Task: estimate the LAK on r2SCAN geometries result for a Ga atom (bonded to 4 O at 1.85 to 1.89 Å) (the lower in coupling of 2 such) in Ga₂O₃ with an amorphous structure (pristine structure from quench run 1) (remark: such values missed their lab check; a learned potential made the glass).
Answer: NQCC C_Q for Ga-71 -12.1 MHz

Q: What does RPBE//r2SCAN+rVV10 give for the reaction Ru(tmm)(CO)3 → Ru(tmm)(CO)2* + CO* (Ru(tmm)(CO)3 = tricarbonyl(trimethylenemethane)ruthenium) on bare Ir(111) (1.02 nm² cell) (remark: not checked against measurements)?
A: The reaction energy from the separated reactants to the adsorbed products, with the surface annealed is -1.67 eV.

Task: estimate the rev-vdW-DF2 on r2SCAN+rVV10 geometries result for one antimony atom on an unsupported 1H-phase MoS₂ monolayer with one sulfur vacancy on the upper side (remark: not checked against measurements).
Answer: energy barrier for penetration through the sheet from above, measured from the landing site 7.61 eV and crossing barrier from the lower face to the upper face, with the landed adatom as initial state 4.86 eV

Task: estimate the DFT (r2SCAN) result for polar orthorhombic (Pca21) ZrO2 with Ge on 9.38% of the cation sites (stress-free, one quasi-random Zr29Ge3O64 cell, single domain, axis 1 the long one and 3 along the polarization as counted from fluorite) (remark: not checked against measurements; the polar phase is strongly distorted).
Answer: elastic constant C44 65 GPa, elastic constant C55 24 GPa and elastic constant C66 80 GPa

Q: What does DFT (r2SCAN) give for the asymmetric 40.5° grain boundary (5 -14 3)/(-5 -13 6) (Σ23) in fcc Ag?
A: The radius of the largest empty sphere, measured to the nearest nucleus is 2.33 Å.

Q: What does ωB97M-V//ωB97X-D3(BJ) give for the gas-phase dissociation Ni(CO)2(NMe3)⁺ → Ni(CO)(NMe3) + CO⁺ (remark: not checked against measurements; the double hybrid and the other functionals disagree)?
A: The dissociation energy at 0 K is 9.12 eV.

Task: estimate the DFT (r2SCAN) result for an In atom (bonded to 6 O; 2.95 Å from the defect) at an O vacancy holding two H (charge +2; as one H on metal and a hydroxyl; the missing O was bonded to 3 In and 1 Ga; nearest metals Ga at 1.9 Å, In at 2.3 Å, In at 2.4 Å, In at 2.6 Å and In at 3.5 Å) in low-density amorphous structure of InGaZnO₄ at 5.53 grams per cubic centimetre (remark: such values missed their lab check, which had only other elements; a learned potential made the glass; includes a lasting rearrangement of the glass).
Answer: ¹¹⁵In C_Q -80 MHz and η (EFG) 0.82

Task: estimate the PBE0-D3(BJ)/SMD//B3LYP-D4 with 12 explicit outer waters result for the aqueous deprotonation with ligand loss [Co(CH₂N₅)(H₂O)₅]⁺ → [Co(CH₂N₅)(OH)(H₂O)₃] + H₂O + H⁺ (ligand, in any protonation state: 5-aminotetrazolate) (remark: the same calculation in ωB97M-V/SMD missed its lab check; the method's mean absolute error on like measurements is 2.2 log units).
Answer: pKa (25 °C) 8.1

Task: estimate the ωB97X-D3(BJ) result for gaseous SeO2F2⁺ (doublet, cation of: difluorodioxoselenium).
Answer: net atomic charge of selenium in the Hirshfeld scheme 0.97 e, least positive oxygen partial atomic charge (Hirshfeld) -0.11 e, maximum Hirshfeld atomic charge q_max(O) 0.10 e, Hirshfeld charge q(F) per atom 0.02 e, net Hirshfeld spin population at the Se site 0.03 and lowest Hirshfeld spin population among the oxygen atoms 0.07

Q: What does B2GP-PLYP-D3(BJ)//ωB97X-D3(BJ) give for vapor-phase GaH₃(C₂H₄) splitting into neutral GaH₃ and C₂H₄ fragments (remark: not checked against measurements)?
A: The bond dissociation energy at 0 K is 0.35 eV.

Task: estimate the r2SCAN-D4//ωB97X-D3(BJ) result for the gas-phase dissociative electron attachment e⁻ + LaI2(OH) → LaI(OH)⁻ + I (remark: not checked against measurements).
Answer: thermochemical threshold at 0 K 3.15 eV

Q: What does r2SCAN+rVV10 give for the reaction Si-N + H2 → Si-H + H-N of one molecule with one Si-N bond in hydrogenated amorphous silicon carbonitride (SiCN:H) with 39% H (modelled as Si36N22C28H54) (at one 1.78 Å bond picked as typical, with the attacked Si bonded to 3 N and 1 C, and the leaving N to 3 Si at angles of 120° and 125° to the bond, in the product) (remark: the glass is a bond-switching model)?
A: The attacked-Si Bader charge is 2.91 e, the atoms-in-molecules (AIM) net charge of the leaving nitrogen is -2.05 e, the q_Bader(attacking H of the molecule) is -0.68 e and the Bader charge q(H) of the transferred atom is 0.47 e.

Task: estimate the DFT (r2SCAN) result for Ti at the (10-11)[1-210] symmetric tilt grain boundary in hcp Ru (one solute atom per 0.66 nm²) (remark: this method missed its lab check).
Answer: energy change on moving the solute from a substitutional site in bulk Ru to the most stable segregation site -0.25 eV

Q: What does r2SCAN-D4//PBE0-D3(BJ) give for the gas-phase reaction Ru(C6H6)(chd) → Ru(chd) + C6H6 (chd: 1,3-cyclohexadiene) (remark: not checked against measurements)?
A: The enthalpy of bond dissociation at 298 K is 307.2 kJ mol⁻¹.

Task: estimate the rev-vdW-DF2 result for an adlayer of atomic H on Al-terminated θ-CuAl2(001) (1.46 nm² cell) (remark: not checked against measurements).
Answer: ΔEf per adsorbate at 0.7 nm^-2 vs. H₂(g), mean -0.09 eV, ΔEf per adsorbate at 2.7 nm^-2 vs. H₂(g), mean -0.11 eV, ΔEf per adsorbate at 5.5 nm^-2 vs. H₂(g), mean -0.11 eV, ΔEf per adsorbate at 8.2 nm^-2 vs. H₂(g), mean -0.11 eV, ΔEf per adsorbate at 10.9 nm^-2 vs. H₂(g), mean -0.11 eV and ΔEf per adsorbate at 19.2 nm^-2 vs. H₂(g), mean -0.06 eV

Q: What does DD-r2SCAN give for interstitial O next to interstitial O in 4H-SiC in P63mc (in its lowest form at each charge) (remark: not checked against measurements)?
A: The defect relaxation volume in charge state -2 at EF = E_VBM is 17.4 Å³, the charge-state -2 relaxation volume, Fermi level pinned to the conduction band edge is 16.4 Å³, the slope of defect formation energy vs. (001) biaxial tensile strain, charge state -2, Fermi level at VBM is -491 meV/%, the rate of change of the formation energy with uniaxial-stress tensile strain along [100], q = -2, Fermi energy at the valence band edge, lowest value over orientations is -259 meV/% and the max. dE_f/dε over orientations (uniaxial stress ∥ [100], tensile ε > 0, q = -2, EF = E_VBM) is -70 meV/%.

Task: estimate the DFT (r2SCAN) result for Hᵢ migration in RuTi intermetallic in Pm-3m (remark: not checked against measurements).
Answer: 3D migration energy barrier Em without zero-point correction 0.36 eV and zero-point-corrected energy barrier to three-dimensional migration 0.35 eV

Q: What does HSE06 on r2SCAN+rVV10 geometries give for a 0°-aligned heterobilayer with a MoS₂ bottom layer, a WS₂ top layer and the stacking sequence AbA CaC (bottom-up stacking notation, uppercase anions, strained into a commensurate 1×1 cell) (remark: not checked against measurements)?
A: The calculated energy band gap is 1.65 eV.

Q: What does rev-vdW-DF2 give for an adlayer of CH3 on Si-terminated IrSi(011) (axes b < a < c) (1.57 nm² cell)?
A: The eΦ at an adsorbate coverage of 0.6 per nm² is 4.87 eV, the adsorbate Bader charge, averaged over the adlayer, at 0.6 adsorbates/nm² is -0.63 e, the eΦ at an adsorbate coverage of 2.5 per nm² is 4.70 eV, the adsorbate Bader charge, averaged over the adlayer, at 2.5 adsorbates/nm² is -0.64 e, the eΦ at an adsorbate coverage of 5.1 per nm² is 4.48 eV and the adsorbate Bader charge, averaged over the adlayer, at 5.1 adsorbates/nm² is -0.64 e.

Task: estimate the DLPNO-CCSD(T)/CBS//B3LYP-D4 plus ωB97M-V/SMD solvation result for the aqueous cleavage of the Si-C bond of Si(OH)2F-CH2SiH3 (a cluster model of SiC or SiCO) by HF (3 further explicit waters, etchant at 1 mol/L, direct path with no adduct) (remark: this method missed its lab check).
Answer: Gibbs energy of activation at 25 °C taken as the largest increase from the reactants or any preceding minimum 162.8 kJ mol⁻¹ and log10 of the per-bond transition state theory rate in s⁻¹ at 25 °C in 1 M etchant -15.7

Task: estimate the HSE06+D3(BJ) result for a dangling bond on oxygen bridging two hafnium atoms, with hydrogen introduced, near the interface of an amorphous HfO₂ film on a single layer of WS₂ (depth in a-HfO₂ = 1.2 Å, relative to interface 1) (remark: one site in one model; shallow levels aren't counted; a lower structure may be missing).
Answer: energetically favored charge state across the whole bandgap of monolayer (ML) WS₂ 0.00 e

Task: estimate the PBEsol on r2SCAN geometries result for an extra Ta atom in amorphous Ta50N32O18 (relaxed from the largest voids, mean over sites) (remark: the same calculation in r2SCAN missed its lab check; a learned potential made the glass; single hops understate the barrier to diffusion).
Answer: lowest single-hop migration barrier 1.23 eV and solution energy at the saddle point of the lowest-barrier hop, relative to bulk Ta 0.83 eV

Task: estimate the HSE06 ΔSCF on r2SCAN+rVV10 geometries result for a C atom (bonded to H and 2 C; one of 4 alike) of intact adsorbed MgCp2 on pristine p(2×2)-reconstructed Si(100) with buckled dimers (adsorbate coverage of 0.85 per nm²) (remark: its lab check passed, but had no case like this; partly dissociated, with a bond stretched by over 18%; less sure, as electrons probably drifted into a level that the hole pulls down).
Answer: C 1s binding energy (referenced to the vacuum level of the adsorbate-free surface, calibrated to one measured line) 289.45 eV

Q: What does DFT (r2SCAN) give for an O vacancy with added F near the interface of amorphous HfO2 on amorphous InGaZnO4 (0.0 Å into the amorphous HfO2 from interface 1) (remark: one site in one model; includes a wider rearrangement of the stack; a lower structure may be missing; not checked against measurements)?
A: The binding energy versus interstitial F 5.5 Å into amorphous HfO₂, positive if bound, p-type limit with EF at the a-InGaZnO₄ VBM is -0.85 eV, the binding energy (positive if bound) relative to interstitial F 5.5 Å into the amorphous HfO₂, Fermi level at mid-gap of amorphous InGaZnO₄ is 0.66 eV and the binding energy (positive if bound) relative to interstitial F 5.5 Å into the amorphous HfO₂, Fermi level at the CBM of amorphous InGaZnO₄ is 1.02 eV.